Simulation summary

Crystal & System & Functional & Remark & Result \\
\hline
a free-standing (100) film of 6 cation layers cut from polar orthorhombic (Pca21) Hf0.5Zr0.5O2 & polar axis c, Hf and Zr in alternate planes, 2×1 cell, bare & LDA on r²SCAN+rVV10 geometries & not checked against measurements & surface energy (mean of both faces) 1.77 J/m^2; E$_{rel}$ (reference: bulk monoclinic P21/c) 514.0 meV per cation; energy of the parent bulk crystal relative to the bulk monoclinic (P21/c) phase 43.3 meV per cation; E$_{vac}$(P+ face) − E$_{vac}$(P− face) -0.65 eV \\
a-HfO$_{2}$ (initially 6.7 OH/nm²) with 3.3 OH/nm² replaced by F & removal of one surface atom as HfF4(g), periodic surface cell, 1.20 nm² in area & rev-vdW-DF2//r²SCAN+rVV10 & not checked against measurements; a rebuilt layer, which a real surface needn't reach; an upper bound; one patch of a glass that a learned potential made & E$_{removal}$ (easiest site found, any ligands from the surface) 4.45 eV \\
the gas-phase ion-pair formation e⁻ + ZnI2 → ZnI⁺ + I⁻ + e⁻ & - & PBE0-D3(BJ)//ωB97X-D3(BJ) & not checked against measurements & minimum energy thermochemically required for the reaction at 0 K 8.55 eV \\
one adsorbed Ta atom on an Al(111) substrate & - & transition-state theory on RPBE & the same calculation in r2SCAN+rVV10 missed its lab check on barriers; the prefactor is assumed, and may be tenfold off & surface exchange rate per path for the adatom at 25 °C 96000 s⁻¹; surface exchange rate per path for the adatom at 100 °C 4.5e+06 s⁻¹; surface exchange rate per path for the adatom at 250 °C 3.9e+08 s⁻¹; surface exchange rate per path for the adatom at 400 °C 4.9e+09 s⁻¹ \\
gaseous RuCl2(CO) & name: carbonyldichlororuthenium & B2GP-PLYP-D3(BJ)//ωB97X-D3(BJ) & not checked against measurements & first vertical ionization energy 9.43 eV; EA (vertical) 3.17 eV; adiabatic electron affinity E$_{ea}$ 3.38 eV; vertical electron detachment energy of the anion 3.47 eV \\
the gas-phase reaction Al(CH2CHCH2)Cl2 → Al(CH2CHCH)Cl + HCl & - & transition-state theory on ωB97M(2)//PBE0-D3(BJ) with Lindemann falloff & the same calculation in ωB97M-V missed its lab check on main-group rates; the saddle lies below the separated products & log10(k/s⁻¹) at 300 °C and 100 Pa N$_{2}$ -7.8 \\
(2×2) phase of fcc-site O on Ir(111) at 1/4 ML coverage & surface Ir atom (bonded to 9 Ir, and to O of the adsorbate; 1.2 Å below the adsorbate-free surface's top heavy atom; one of 2 alike) beside intact adsorbed RuO4, adsorbed at an areal density of 0.98/nm² & RPBE ΔSCF on r²SCAN+rVV10 geometries & its lab check passed, but had no case like this; a bond of the surface opens & binding energy of the Ir 4f7/2 photoemission line (zero at the Fermi level, calibrated using one measured line) 60.78 eV; Ir 4f7/2 CLS relative to the substrate component -0.03 eV \\
pristine W(110) & (cyclopentadienyl)tris(dimethylamido)hafnium adsorbed on a full inhibitor layer of C6H6 (bound by C6H6 → C6H5* + ½ H2; 2.7 per nm²), less one molecule per cell,, 1.48 nm² slab cell, gas phase at 10 Pa & transition-state theory on rev-vdW-DF2//r²SCAN+rVV10 & not checked against measurements; with estimated vibrations & lg θ$_{eq}$ for molecular adsorption at 250 °C, with no reactions considered -2.1 \\
TaNCl$_{3}$(a) → TaCl$_{3}$(a) + N(a) step on an ε-TaN(10$\bar{1}$1) slab terminated by N & - & rev-vdW-DF2 & this method missed its lab check; the saddle is mainly another motion than the bond's breaking & activation energy from the adsorbed reactant 1.73 eV \\
amorphous In-Ga-Zn oxide (In:Ga:Zn = 10:1:1) & In atom (bonded to 6 O at 2.11 to 2.32 Å), defect-free, quenched sample 2 & LAK on r²SCAN geometries & such values missed their lab check, which had only other elements; a learned potential made the glass; the sign means little, as η is near 1 & ¹¹⁵In nuclear quadrupole coupling constant (C_Q) -152 MHz \\
gas-phase reaction Sb(CF3)3 → Sb(CF3)2 + CF3 & - & a collision-limit estimate on r²SCAN-D4//PBE0-D3(BJ) & not checked against measurements & log10 of the upper limit to the high-pressure-limit rate constant (s⁻¹) at 200 °C -3.5; log10 of the upper limit to the high-pressure-limit rate constant (s⁻¹) at 300 °C 0.5; log10 of the upper limit to the high-pressure-limit rate constant (s⁻¹) at 400 °C 3.3 \\
O$_{3}$ on clean Ti(0001) & coverage 0.84 per nm², reacted: split into 3 × O (on Ti), 2 O-O bonds opened & vdW-DF2 & the same calculation in r2SCAN+rVV10 missed its lab check & E$_{ads}$ for reactive adsorption from the gas phase (negative if exothermic) -19.37 eV \\